missing oxygen atom near the interface of o-HfO<sub>2</sub>(100) on a-SiO<sub>2</sub>, 1.8 Å into the orthorhombic HfO2 from interface 1, total charge 0, reaction: the O vacancy + H2 → 2 H on its cations
functional: RPBE
remark: one path at one site in one model; an end point may not be fully relaxed; the path dips below its end; not checked against measurements
relative energy of the final state (zero: separated neutral site and H<sub>2</sub> gas molecule): -0.58 eV

a regular Si-O bond near the interface of SiO2 on relaxed Si0.25Ge0.75(001), 0.4 Å into the Si0.25Ge0.75 from interface 1, total charge 0, reaction: Si-O + H2 → Si-H + H-O
functional: r2SCAN+rVV10
remark: one path at one site in one model; the products have a lower arrangement; not checked against measurements
relative energy of the final state (zero: separated neutral site and H<sub>2</sub> gas molecule): 1.37 eV